Computed values

| formula | symmetry | system | method | remark | substitution energy [eV] |
|---|---|---|---|---|---|
| ordered Cd0.5Hg0.5S | I-42d, No. 122 | substitutional indium impurity at the cadmium site, 1 of 8 replaced | HSE06 | doubtful: it includes the strain energy of another functional's geometry | 0.64 |